Computed values

| Crystal | Case | Functional | Remark | Reaction energy of ligand uptake [eV] |
|---|---|---|---|---|
| amorphous ZrF4 | reaction ZrBr2* + F* + HBr(g) → ZrBr3* + HF(g) at a top Zr atom (originally bonded to 6 F), 1.39 nm² cell | r2SCAN+rVV10 | not checked against measurements; a state may be metastable; one site of one small amorphous model | 0.84 |